First-principles data

Ag1 Co1 Mn2 Sb2 in R3m was studied in PET-OMat-S (machine-learned potential) (remark: without LO-TO splitting), where its highest phonon wavenumber at q = 0 (without LO–TO splitting) equals 241 cm-1.

Within SevenNet-l3i5+D3(BJ) (machine-learned potential), Mo1 S1 Te1 in P-3m1 ((0001)-plane biaxial strain: +1.6%, cell clamped out of plane) is found to have an energy relative to the unstrained structure of 5.543 meV/atom and a half-trace of the in-plane stress tensor (compression negative) of 2.587 GPa.

Ba2 O6 Sn1 V1 in P4/mmm was studied in rSCAN, where its magnetic moment equals 0.10 Bohr magnetons per atom.

Within mBJ, BaPbZr2O6 in Cm (-1.5% biaxial strain in the (100) plane) (remark: doubtful) is found to have a mh* (harmonic average over directions) of 1.769 mₑ.

LiNi6Sn4 in R-3m was studied in PBE, where its volume per atom equals 15.0 Å³ per atom.

Within optB88-vdW, ordered W0.25Mo0.75Te2 in Pmm2 (remark: doubtful) is found to have a conduction-band effective mass of 0.50 mₑ.

Ge2 Pb1 Te3 in P-3m1 was studied in PBE, where its θD^el equals 236.7 K.

Au1 Cu1 K6 O2 in P-6m2 was studied in PBEsol, where its calculated minimum direct band gap equals 0.940 eV.

yttrium oxytelluride in I4/mmm was studied in PBE, where its frequency of the lowest Γ-point optical mode (negative values denote imaginary frequencies) equals 61.90 cm-1, its direction-averaged optical dielectric constant equals 7.417, its orientationally averaged refractive index in the long-wavelength limit equals 2.723 and its optical birefringence (extraordinary minus ordinary) equals -0.457.

Experimentally, FeCo (Pm-3m) has a density of 8.23 g/cm³ (wairauite, calculated from X-ray cell) and a = 2.86 Å (wairauite). Within PBEsol, B2 FeCo in Pm-3m is found to have a mass density of 8.702 g/cm³, a ⟨dNN⟩ of 2.423 angstrom, a cell length a of 2.798 angstrom and a mean distance d_avg of the 12 nearest atoms from the Co site of 2.548 angstrom.

Ga5N2P3 in Imm2 (at 3 GPa) was studied in PBEsol, where its volume per atom equals 15.7 Å³ per atom.

Ag1 Cr1 Se1 Te1 in R3m ((0001) plane strained biaxially by -1.5%) was studied in PBEsol, where its cell length a equals 3.762 angstrom, its lattice parameter c equals 21.50 angstrom, its mass density equals 6.926 g/cm³, its ⟨dNN⟩ equals 2.603 angstrom, its minimum first-shell distance around Ag equals 2.650 angstrom and its distance from silver to the furthest atom in its first coordination sphere equals 3.001 angstrom.

Within r²SCAN, ordered Mg0.5Hg0.5S in P-4m2 is found to have a volume per atom of 24.2 Å³ per atom.

Within PBEsol, Ge1 O8 Si2 Zr1 in Imm2 is found to have a conduction-band effective mass of 0.41 mₑ.

Mg2Zn2SeTe3 in Pm was studied in GLLB-SC, where its mh* (harmonic average over directions) equals 0.358 mₑ.

Within r²SCAN, BaCaPd4As4 in I4/mmm is found to have a cell length a of 6.097 angstrom, a lattice parameter c of 11.12 angstrom, a mass density of 7.254 g/cm³ and a ⟨dNN⟩ of 2.719 angstrom.